Formula; Space group; Theory; TDDFT mean energy of the F-centre absorption band [eV]; Lowest F-center absorption energy (TDDFT) [eV]; F-band splitting from TDDFT [eV]
tetragonal K4OI2; I4/mmm; TDDFT on the F centre (PBE0, in an embedded cluster); 2.05; 2.00; 0.14
tetragonal Sr2OTe; P4/nmm; TDDFT on the F centre (PBE0, in an embedded cluster); 2.23; 2.10; 0.39
rock-salt CaSe; Fm-3m; TDDFT on the F centre (PBE0, in an embedded cluster); 2.50; 2.50; 0.00
rhombohedral Sr2SeS; R-3m; TDDFT on the F centre (PBE0, in an embedded cluster); 2.40; 2.28; 0.19
tetragonal KLiS; P4/nmm; TDDFT on the F centre (PBE0, in an embedded cluster); 2.80; 2.618; 0.27
antifluorite potassium monoxide; -; TDDFT on the F centre (PBE0, in an embedded cluster); 2.61; 2.61; 0.00
rhombohedral K4CaF6; R-3c; TDDFT on the F centre (PBE0, in an embedded cluster); 3.31; 3.02; 0.76
MgO; Fm-3m; TDDFT on the F centre (PBE0, in an embedded cluster); 5.39; 5.39; 0.00